Calculated properties

beta-Si$_3$N$_4$, phosphorus-phosphorus pair (P$_{Si}$–P$_{Si}$), spin state with total moment 1 μB for defect charge -1 and 0 μB for defect charge -2 by HISS (remark: it has rearranged away from the named sites; one charge is never the lowest (negative U); such values missed their lab check) -> emission width at 0 K (hole capture at charge -2) 0.68 eV
clean (001) surface of monoclinic ZrO$_2$, ordered monolayer of the alcohol C4H10O (R-OH → RO* + H*, R = butyl, H* on a surface anion), surface density 2.48 molecules per nm², 2 in each cell by rev-vdW-DF2 (remark: this kind of calculation missed its lab check; such changes were mostly too negative; the surface may rebuild to a lower form) -> change in work function on coating (the step in the vacuum level, with no band bending) -1.00 eV
aqueous cleavage of the Si-B bond of SiF3-BH3⁻ (a cluster model of boron-doped silicon) by F⁻, associative attack at 1 molar etchant, with 3 more water molecules included explicitly by DLPNO-CCSD(T)/CBS//B3LYP-D4 plus ωB97M-V/SMD solvation (remark: this method missed its lab check; the change with temperature is unreliable; continuum solvation is poor at so high a charge) -> log10 of the Eyring rate per bond in s⁻¹ (80 °C, 1 mol/L of etchant) -10.7
MoC (P-6m2), lanthanum replacing molybdenum (La$_{Mo}$) by optB86b-vdW on r2SCAN geometries (remark: not checked against measurements) -> solution energy (against bulk La and bulk Mo) 5.86 eV
ordered Hf$_{0.5}$Zr$_{0.5}$O$_2$ (Pc), scandium-titanium pair (Sc$_{Hf}$–Ti$_{Hf}$), polar orthorhombic phase, Hf and Zr in alternate (001) planes, charge 0, spin 1/2, about C1 symmetry, nucleus: Ti with 7 O at 1.86 to 2.34 Å, part of the defect, 2.16 Å from the atom with the most spin by r2SCAN on HSE06 geometries (remark: transition-metal guests' couplings missed their lab check; a lower, rearranged state exists; the orbital term is left out, and may be large; in a test radical the isotropic part was over 25% off the all-electron value) -> axial ⁴⁷Ti hyperfine coupling b (A∥ = a + 2b) -0.21 MHz
the gas-phase dissociation Se(NEtMe)2 → Se(NEtMe) + NEtMe by PBE0-D3(BJ)//ωB97X-D3(BJ) (remark: not checked against measurements) -> bond dissociation energy at 0 K 1.66 eV
hafnium in place of an titanium atom in amorphous Ti$_{35}$Al$_{15}$N$_{50}$, arithmetic mean over sites by PBEsol on r2SCAN geometries (remark: not checked against measurements; a learned potential made the glass; some hops don't start from their lowest state; only 2 sites gave a value; sites were chosen for an easy hop of the host's atom) -> binding energy to a neighbouring Ti vacancy (positive if they attract) 0.26 eV, activation energy of the vacancy hop relative to Ti's own (barrier difference less binding) -0.45 eV
GaAs (F-43m), substitutional N on the As site at the As-core 90° Shockley partial, Burgers vector 1/6⟨112⟩, line along ⟨110⟩, glide plane (111), core structure: glide set, with the double-period reconstruction, one defect per 16.0 Å of line by HSE06 on r2SCAN geometries (remark: the same calculation in r2SCAN missed its lab check in Si) -> binding energy to the dislocation (positive if they attract, Fermi level 0.25 eV above the valence band) 0.92 eV, binding energy to the dislocation (positive if they attract, Fermi level 1.11 eV above the valence band) 1.64 eV
splitting of surface-bound WOCl$_4$ into adsorbed WOCl$_3$ and one chlorine adatom on the silicon-terminated (112) face of tetragonal WSi$_2$ precovered with 12.1 oxygen atoms per square nanometer, 1.24 nm² surface supercell by harmonic transition-state theory on r2SCAN+rVV10//rev-vdW-DF2 (remark: the same calculation in rev-vdW-DF2 missed its lab check on clean surfaces' barriers; the barrier may be far too high, as the path may not begin at the reactant's lowest pose; the surface itself rearranges; the layer rearranges into a higher form than its reference, and a lower one may exist; may include a further rebuilding of the surface; a lower path, on which other bonds change too, may exist) -> log10 of the reaction probability per collision from the gas (300 °C, if the layer doesn't block it) -2.9
wurtzite GaN (P6$_3$mc), iron-sulfur pair (Fe$_{Ga}$–S$_{N}$), charge +1, spin 5/2, about C3v symmetry, nucleus: Fe with 3 N at 1.93 Å and 1 S at 2.29 Å, part of the defect and with the most spin by HSE06 hybrid DFT (remark: transition-metal guests' couplings missed their lab check; the orbital term is left out, and may be large) -> principal ⁵⁷Fe hyperfine value (smallest in size) -8.48 MHz, principal ⁵⁷Fe hyperfine value (middle in size) -8.48 MHz, principal ⁵⁷Fe hyperfine value (largest in size) -9.08 MHz, core-polarization part of the isotropic ⁵⁷Fe hyperfine coupling -26.7 MHz
amorphous phase of In-Ga-Zn-O with 10:1:1 cation stoichiometry, In atom (with a share of the trapped electrons; neighbours O at 2.15, 2.16, 2.17 and 2.39 Å; nearest metal In at 2.96 Å; 2.18 Å from the defect) at an O vacancy holding one H (charge -1; as H on metal; the missing O was bonded to 3 In; nearest metals In at 1.8 Å, In at 2.2 Å, In at 2.2 Å, In at 2.9 Å and In at 3.6 Å) by r2SCAN meta-GGA (remark: not checked against measurements; a learned potential made the glass; it may ionize in a larger cell; metals trap two of the electrons, and in HSE06 such forms are almost never as stable as charge +1; without the cell's charged background, about 0.2 eV higher per unit of positive charge; with the core hole its sign may differ) -> initial-state In 1s binding-energy shift (relative to its element's mean in the defect-free film) 0.29 eV, initial-state In 1s binding-energy shift (relative to the same atom without the defect) 0.03 eV
OH-terminated α-cristobalite SiO$_2$(101) with 4.9 single Si-OH groups per nm², band of the antisymmetric C-H stretch of CH2 bonded to C and O (the lower in wavenumber of 2 such; one mode per cell) at the reacting site after the step O-HfCl3* + glycol → O-HfCl2(OCH2CH2OH)* + HCl (earlier: HfCl4 binds at O-H and loses Cl as HCl), 1.6 nm² supercell by r2SCAN+rVV10 (remark: the product may have lower forms) -> mean length of the stretching bonds 1.096 Å, Cartesian force constant between the bond's two atoms (along the bond) 29.2 eV/Å²
hafnon (HfSiO$_4$), lanthanum-yttrium pair (La$_{Hf}$–Y$_{Hf}$), charge 0, spin 1, about C1 symmetry, nucleus: Si with 4 O at 1.60 to 1.62 Å, 6.25 Å from the atom with the most spin by HSE06 hybrid DFT (remark: the defect's images may have set the spin's place; the isotropic part lacks core polarization) -> isotropic ²⁹Si hyperfine coupling a 15.2 MHz, axial ²⁹Si hyperfine coupling b (A∥ = a + 2b) -0.15 MHz
antiparallel bilayer of CdI2-type ZnBr2 on GaSe with its upper layer shifted 7/12 of the cell's long diagonal from AbbA AcB stacking, stacking written bottom first, anion sites capitalized, strained to a common cell, AbbA BaC stacking sits at 1/3 by r2SCAN+rVV10 (remark: not checked against measurements) -> energy relative to AbbA BaC stacking 7.56 meV per unit cell, interlayer spacing between the facing atomic planes 3.366 Å, electrostatic potential step (vacuum above minus below) 75.8 mV
bare Ta(110), Cl atom (bonded to 3 Ta of the surface; one of 3 alike) of reacted SiCl4 (split into ClSi (on Ta) and 3 × Cl (on Ta)), coverage 0.81 per nm² by PBEsol ΔSCF on r2SCAN+rVV10 geometries (remark: its lab check passed, but had no case like this; other products may be lower) -> core-level Cl 2p3/2 binding energy (from the Fermi level, calibrated to one measured line) 199.69 eV
antipolar o-ZrO$_2$ (Pbca) with Ce substituted at 12.5% of the cation sites, in-plane cell vectors of the polar phase's (001) plane scaled by -2% biaxial strain, own orientation of lowest energy, one special quasi-random Zr$_{28}$Ce$_4$O$_{64}$ cell by DFT-LDA (remark: not checked against measurements) -> energy relative to the polar Pca21 film -32.7 meV per formula unit